Computed values

- Hf2ZrC3 (hafnium zirconium carbide) in Immm: DFT (PBE) (remark: doubtful: it includes the strain energy of another functional's geometry) E_f -0.98 eV atom⁻¹
- WZ aluminium arsenide, (10-10) surface plane, t_film = 10.5 Å: rSCAN E_vac − E_CBM 3.75 eV; vs experimental value: AlAs (F-43m): electron affinity = 3.5 eV (approximate value)